We ran SevenNet-0 (machine-learned potential) on TiHfSO (space group P3m1) (remark: without LO-TO splitting) and found that its top optical phonon is 387 cm⁻¹.